When Zn at the Rh(111)/TiN(111) coincidence interface with Ti-terminated TiN (solute coverage 1 atom per 1.00 nm², 16:13 coincidence cell, 13.9° rotation, TiN strained -0.4% and -0.4%) is calculated with r2SCAN (remark: not checked against measurements; an idealized interface, with no sites tried inside the TiN; the conductor would break within itself first), the E<sub>seg</sub>,FS (solute, bulk Rh substitutional site to TiN fracture surface, negative if bound) is 0.40 eV.

We ran r2SCAN on Mo impurity in the Σ5 (001) twist GB of fcc Rh (solute concentration at the boundary of 1 atom/0.72 nm²) (remark: not checked against measurements) and found that its FS segregation energy with the solute in its most stable site on either fracture surface, substitutional site in bulk Rh as zero (negative = bound) is -0.37 eV.

When Cl-doped Rh(111)/bilayer graphene coincidence interface (1 solute per 0.81 nm², 13:16 surface-cell coincidence, twist 13.9°, graphene strain -1.6% and -1.6%) is calculated with r2SCAN+rVV10 (remark: not checked against measurements; an idealized interface, with no sites tried inside the graphene; the host has moments that may be an artifact), the free-surface segregation energy from a substitutional site in bulk Rh (negative if bound) (solute on the graphene fracture surface) is -2.27 eV.

We ran r2SCAN on the Rh(111)/Si-terminated 3C-SiC(111) coincidence interface containing Al (solute coverage 1 atom per 0.75 nm², 4:3 coincidence cell, 30° rotation, SiC strained 0.7% and 0.7%) (remark: not checked against measurements; an idealized interface, with no sites tried inside the SiC; the conductor would break within itself first; includes a transfer of charge that parted faces wouldn't have) and found that its E<sub>seg</sub>,FS (solute, bulk Rh substitutional site to SiC fracture surface, negative if bound) is 0.75 eV.

We ran r2SCAN on Mn at the Rh/TaN coincidence phase boundary, (111) plane of Rh against the Ta-terminated (0001) plane of WC-type TaN (solute coverage 1 atom per 1.00 nm², 16:13 coincidence cell, 13.9° rotation, TaN strained 1.5% and 1.5%) (remark: not checked against measurements; an idealized interface, with no sites tried inside the TaN; the host has moments that may be an artifact; the conductor would break within itself first) and found that its free-surface segregation energy of a solute from a substitutional site in bulk Rh to the Rh fracture surface (negative if bound) is -0.30 eV.